compound & space group & functional & total magnetic moment per atom [Bohr magnetons per atom] \\
\hline
GaCrTe$_3$ & P2$_1$/m & r2SCAN+rVV10 & 0.0 \\